DFT results

Ga4Al3PAs6 in R3m, +3% strain along [0001], no Poisson relaxation by DD-r2SCANH => computed band gap Eg 1.62 eV
MnCr2Se4 in P-1, -1% biaxial strain in the (001) plane by DFT (LDA) => computed band gap Eg 0.00 eV
AgCu2PS4 in Pmn21 by GW (G0W0@HSE06) => computed band gap Eg 2.44 eV
NbFe4Au in F-43m, at the lattice parameters of ZrFe4Au by DFT-HSE06 => computed band gap Eg 0.00 eV
K2YBiS4 in P2/m, +2.25% uniaxial strain along [100] by DFT-HSE06 => computed band gap Eg 2.85 eV
Cd2GaAl2 in P2/m by r2SCAN+rVV10 => computed band gap Eg 0.00 eV
In4AlSb5 in R3m by r2SCANh => computed band gap Eg 0.78 eV
Mg3ZnSe4 in P-43m by DFT-HSE06 => computed band gap Eg 3.23 eV